First-principles data

At the PET-MAD-S 1.6 (machine-learned potential) level, the Mg-La-Y compound MgLaY (I4mm) shows a Hill-averaged shear modulus GH of 17.59 GPa, a Young's modulus E in the Hill approximation of 44.96 GPa, a second-order elastic constant C11 of 46.60 GPa, a second-order elastic constant C12 of 23.63 GPa, a second-order elastic constant C13 of 30.28 GPa and a second-order elastic constant C33 of 42.43 GPa.